Simulation summary

Q: What does r2SCAN give for LaNiAl (space group C2/m)?
A: The average DOS within approximately ±0.2 eV of the Fermi level is 0.455 states/eV per atom, the modulus of rigidity (Hill average) is 33.69 GPa, the E_Hill is 86.76 GPa, the Poisson's ratio (Voigt–Reuss–Hill average) is 0.288, the polycrystalline P-wave velocity is 4.356 km s⁻¹ and the transverse sound velocity v_t of the polycrystalline aggregate is 2.379 km s⁻¹.

Task: estimate the PBEsol result for XA-type CoFe₂Si (+1% biaxial strain in the (001) plane).
Answer: average DOS within approximately ±0.2 eV of the Fermi level 0.414 states/eV per atom, ⟨v_F⟩ 4.038 10⁵ m/s, spin polarisation near the Fermi level 42.45 %, largest atomic spin magnetic moment 2.588 μ_B, MCA energy (positive for easy-axis anisotropy) -0.007 meV atom⁻¹ and K_u -0.099 MJ/m³

Task: estimate the PBEsol result for Rh4NiCu5 (space group P3m1) (remark: doubtful).
Answer: average DOS within approximately ±0.2 eV of the Fermi level 1.038 states/eV per atom

Task: estimate the PBEsol result for Ni₃Pt₄Co₂ (space group C2/m).
Answer: average DOS within approximately ±0.2 eV of the Fermi level 1.154 states/eV per atom, spin polarisation near the Fermi level -53.55 % and largest atomic spin magnetic moment 1.904 μ_B